First-principles data

compound & symmetry & system & functional & remark & result \\
\hline
a single W adatom on Ta(110) with Ru in a quarter of its top layer & - & - & RPBE & not checked against measurements; the added element's arrangement is assumed & hopping barrier along the easiest diffusion direction 1.561 eV; barrier for replacement of a surface-layer atom by the adatom (exchange process) 1.041 eV \\
aqueous AlCl2(H2O)-NHAl(OH)2(H2O) + H3PO4 reaction (Al–N cleavage, AlN cluster model) & - & microsolvated by 3 extra waters, 1 mol/L etchant, metal binds the entering ligand first & r2SCAN-D4/SMD//B3LYP-D4 & this method missed its lab check; the metal has fewer neighbors than in many solids, so may react far more easily than its film; the metal may hold too few waters; ωB97M-V's barriers on metals are below measured ones; forms with a further bridge, which can be much lower, were left out & largest free energy barrier at 25 °C measured from the reactants or any preceding minimum 52.2 kJ/mol; decadic logarithm of the Eyring–Polanyi rate per bond in s⁻¹ at 25 °C with etchant at 1 mol dm⁻³ 3.7 \\
InAlP2 & P-4m2 & Cd on Al's site & DFT-HSE06 & - & nearest-neighbour Cd–P distance, charge state 0 2.52 Å; displacement of Cd from the lattice site in charge state 0 0.03 Å; nearest-neighbour Cd–P distance, charge state -1 2.54 Å; displacement of Cd from the lattice site in charge state -1 0.01 Å \\
B(CH3)3 + CH3 → B(CH2)(CH3)2 + CH4 (abstraction, gas phase) & - & - & transition-state theory with Eckart tunneling on ωB97M-V//ωB97X-D3(BJ) & - & log10 of the per-collision reaction probability at 100 °C in the high-pressure limit -8.7; log10 of the per-collision reaction probability at 200 °C in the high-pressure limit -7.7; log10 of the per-collision reaction probability at 300 °C in the high-pressure limit -7.0; log10 of the per-collision reaction probability at 400 °C in the high-pressure limit -6.5 \\
Al(CH3CH(CH2)CH3)2(acac) adsorbed on Al/Cu-terminated θ-CuAl2(101) & - & acac: acetylacetonate & detailed balance with unit sticking on rev-vdW-DF2 & this method missed its lab check on binding energies & desorption rate constant at 200 °C, log10(k/s⁻¹) 8.1; desorption rate constant at 300 °C, log10(k/s⁻¹) 10.3; desorption rate constant at 400 °C, log10(k/s⁻¹) 11.8 \\
hydroxylated bixbyite In2O3(111), with 3.4 bridging OH per nm² & - & reaction O-In(acac)2* + H2O → O-In(OH)(acac)* + Hacac (co-reactant's ligand exchange; following O-H* + In(acac)3 → O-In(acac)2* + Hacac; the grafted In is bonded to one O and one OH of the surface), 1.78 nm² cell & rev-vdW-DF2//r2SCAN+rVV10 & r2SCAN+rVV10 missed its lab check on barriers; a higher saddle may lie on the way; a lower path may exist; the barrier may be largely the molecule's release from another site & energy barrier measured from the adsorbed state 1.34 eV; saddle-point energy relative to the separated reactants 0.23 eV; Ea,rev (from adsorbed products) 0.46 eV; max(Ej − Ei) over all states i and later states j of the reaction path, including the desorbed state 2.13 eV \\
perovskite SrZrO3/BaZrO3 (111) superlattice & - & 3/1 cation-layer sequence, zero stress, sp. gr. P21 & DD-PBE0 on r2SCAN+rVV10 geometries & not checked against measurements & calculated band gap Eg 5.61 eV \\
half-OH, half-H terminated Si(100)-(2×1) surface (one of each per dimer, every OH on the same side of the row) & - & etch step (*Si)2(*SiH)Si(OH) + HF(g) + HF(g) → (*Si)2SiF(OH) + *SiH2 + HF(g) (HF breaking the Si-Si dimer bond, with a second HF as the proton's relay), lateral cell area of 1.18 nm² & rev-vdW-DF2//r2SCAN+rVV10 & not checked against measurements; the surface is metastable, as it has a lower form & E_coads of both molecules before reaction (negative if bound) -1.41 eV; energy of reaction between the separated reactants and the separated products -1.30 eV; overall reaction energy at the most favorable site found, separated reactants to separated products -1.35 eV; reaction energy from the separated reactants to the adsorbed products, before desorption -1.78 eV; desorption energy of the product molecule 0.48 eV \\
θ-Al2O3 & C2/m, No. 12 & point defect N_O, O sublattice position coordinated by 3 Al atoms, mean separation 1.83 Å, total spin magnetization 1 μB (charge state +2), 0 μB (charge state +1), metastable state of the +1 defect & DD-r2SCAN & such values missed their lab check & energy released on relaxing charge state +2 from the equilibrium geometry of charge state +1 to its own 2.21 eV; S (q = +2, from the q = +1 geometry) 42; effective phonon energy ħΩ in charge state +2, along the +2/+1 configuration coordinate 47 meV; energy released on relaxing charge state +1 from the equilibrium geometry of charge state +2 to its own 1.86 eV; S (q = +1, from the q = +2 geometry) 39; effective phonon energy ħΩ in charge state +1, along the +2/+1 configuration coordinate 42 meV \\
the aqueous cleavage of the Ge-H bond of Ge(SiH3)3-H (a cluster model of SiGe) by OH⁻ with N(CH3)4⁺ & - & 3 further explicit waters, etchant at 1 mol/L, its parts already together, direct path with no adduct & PBE0-D3(BJ)/SMD//B3LYP-D4 & this method missed its lab check; in ωB97M-V/SMD it lies below a neighboring minimum, so is no barrier from that side & TS2 free energy referenced to the free reactants (H-transfer step, T = 25 °C) 108.4 kJ/mol \\
gaseous W(SiH3O)(SiH3)F4 & - & - & ωB97X-D3(BJ) & - & molecular dipole moment 4.01 D \\
4H-SiC & - & F_C-V_C pair, C(k) and C(k) sites, total magnetization 0 μ_B (q = +1) and 1 μ_B (q = 0), metastable structure at q = +1 & DD-r2SCAN & such values missed their lab check & vertical transition energy for radiative electron capture, initial charge state +1 0.76 eV; vertical optical transition energy for electron ionization at q = 0 2.09 eV; vertical emission energy for radiative capture of a hole by the defect in charge state 0 1.41 eV; vertical optical ionization energy, hole to the valence band, initial charge state +1 2.74 eV \\
N_O defect near the interface of SiO2 with the polar faces of GaN & - & Ga-face (0001) GaN/a-SiO2 interface 1, site 1.3 Å into the SiO2, bonded to 1 Ga + 1 Si & TASK & one site in one model; the same calculation in HSE06 missed its lab check & effective U for charge state 0 0.68 eV \\
oxygen-deficient wurtzite Zn0.67Mg0.33O (4.17% of O sites vacant, no charge compensation) & - & σ = 0, Zn32Mg16O46 SQS (one configuration), homogeneous P reversal, wurtzite → h-BN-like → inverted wurtzite & DFT-r2SCAN & not checked against measurements & activation barrier for ferroelectric switching 65.1 meV per formula unit; energy of the switched state referenced to the as-built state, dopants staying on the same sites -0.2 meV per formula unit; switched charge density along c divided by two (Ps) 82.8 μC/cm² \\
reaction Al(CH3)3* → Al(CH3)2* + CH3* on Al/Sc-terminated Al3Sc(111) precovered with 2.5 (MeCp) per nm² & - & simulation cell of 2.03 nm² in the surface plane & harmonic transition-state theory on rev-vdW-DF2 & this method missed its lab check on clean surfaces' barriers; the surface itself rearranges; the layer rearranges into a higher form than its reference, and a lower one may exist; may include a further rebuilding of the surface & log10 of the rate constant of the forward reaction in s⁻¹ at 200 °C 5.7; log10 of the rate constant of the forward reaction in s⁻¹ at 300 °C 6.5; log10 of the rate constant of the forward reaction in s⁻¹ at 400 °C 7.1; log10 of the reverse rate constant in s⁻¹ at 300 °C, per site at unit coverages 8.1 \\
the reaction N2H4* → 2 NH2* on Mo(321) precovered with 7.2 Cl per nm² & - & 1.11 nm² cell & harmonic transition-state theory on optB88-vdW//rev-vdW-DF2 & the same calculation in rev-vdW-DF2 missed its lab check on clean surfaces' barriers & log10 of the rate constant of the forward reaction in s⁻¹ at 200 °C 8.5; log10 of the rate constant of the forward reaction in s⁻¹ at 300 °C 9.4; log10 of the rate constant of the forward reaction in s⁻¹ at 400 °C 10.0; log10 of the reverse rate constant in s⁻¹ at 300 °C, per site at unit coverages -14.7 \\
reaction NiCp2(g) + 5 H2(g) → Ni(s) + 5 C2H4(g) & - & - & ωB97M(2) with measured sublimation enthalpies & the same calculation in ωB97M-V missed its lab check & ΔH(298 K) of reaction 0.11 eV \\
antipolar orthorhombic ZrO2 (space group Pbca) doped with Al on 12.5% of cation sites and compensating vacancies on 3.12% of O sites, dopants filling successive adjacent cation planes stacked along the polar-phase c axis & - & no applied stress or strain, modeled with a Zr28Al4O62 cell & DFT (LDA) & not checked against measurements & calculated band gap Eg (counting any defect levels) 3.61 eV \\
reaction NiCp(NO)* → Ni(NO)* + (Cp)* on Ni-terminated δ-Ni2Si(100) (axes b < a < c) precovered with 4.8 I per nm² & - & simulation cell of 1.05 nm² in the surface plane & harmonic transition-state theory on optB88-vdW//rev-vdW-DF2 & the same calculation in rev-vdW-DF2 missed its lab check on clean surfaces' barriers; the saddle has no imaginary mode on a rigid slab; may be too fast, as any rise to the separated fragments isn't counted & log10 of the rate constant of the forward reaction in s⁻¹ at 200 °C 3.6; log10 of the rate constant of the forward reaction in s⁻¹ at 300 °C 5.1; log10 of the rate constant of the forward reaction in s⁻¹ at 400 °C 6.2; log10(reaction probability per collision from the gas) at 300 °C, site blocking by the layer ignored -0.2 \\
rhombohedral LaAlO3 & R-3c, No. 167 & point defect V_La, N↑ − N↓ equivalent to 1 μB at q = -2 and 0 μB at q = -3 & DFT-r2SCAN & depends on the cell's size; this method missed its lab check & (-2/-3) level relative to the valence band maximum 0.28 eV; (-2/-3) level's depth below the conduction band minimum 4.11 eV \\
bare (110)-oriented tungsten surface & - & C atom (bonded to 2 H and 2 C; C-C 1.52 Å) of intact adsorbed BuSH, adsorbate coverage of 0.88 per nm² & PBEsol ΔSCF on r2SCAN+rVV10 geometries & not checked against measurements; at best metastable, as a reacted form is lower; the hole is probably overscreened in this small cell; a charge-transfer final state, so the main line may lie higher & core-level C 1s binding-energy shift (relative to C bonded to 2 H and 2 C in gaseous BuSH, 1.52 and 1.53 Å from its heavy neighbours, after adding the adsorbate-free surface's work function) -0.81 eV \\
Ni(CO)4/NiSi(111) adsorption system (Ni/Si-terminated, 3.5 CH3/nm² preadsorbed) & - & simulation cell of 1.16 nm² in the surface plane & RPBE//rev-vdW-DF2 & the same calculation in rev-vdW-DF2 missed its lab check on clean surfaces; an adsorbed state may be short-lived; it binds differently on the clean surface & change in E_ads with respect to the pristine surface (positive = less strongly bound) -0.26 eV \\
substitutional C on a Si site at the C54 TiSi2(001)/Ta-terminated WC-type TaN(0001) coincidence interface & - & on Si site 1.5 Å from the interface plane, solute coverage 1 atom/1.38 nm², coincidence of 7:19 surface cells, twist angle 4.2°, in-plane strain in TaN of -1.2% and -1.8%, axes ordered a < b < c & DFT-r2SCAN & not checked against measurements; an idealized interface, with no sites tried inside the TaN; the host has moments that may be an artifact & segregation energy from its most stable form, off the lattice sites beside an empty Si site, in bulk TiSi2 (negative if bound) -2.12 eV \\
α-cristobalite SiO2(101) slab with single (Q3) silanols at a coverage of 4.9 nm⁻² & - & Ga atom (in C2H6GaO3; bonded to O and C, and to 2 O of the surface) of the adsorbed product of the step O-GaMe2* + O3 → O-GaMe(OOOMe)* (earlier: GaMe3 binds at O-H and loses Me as CH4), adsorbate coverage of 0.61 per nm² & r2SCAN+rVV10 & the product may have lower forms & d_Ga-O 1.85 Å; d_Ga-C 1.92 Å; shortest Ga(adsorbate)–O(surface) bond length 1.81 Å; longest Ga–O(surf) bond length 2.12 Å; vertical position with respect to the top non-H surface atom prior to adsorption 1.0 Å \\